Task: estimate the hybrid DFT (HSE06) result for Co2HfGa (space group P4/mmm) (remark: doubtful: the cell and its end members may not have kept one structure).
Answer: ΔE_mix vs. Pm-3m CoGa and Pm-3m CoHf 188.2 meV/atom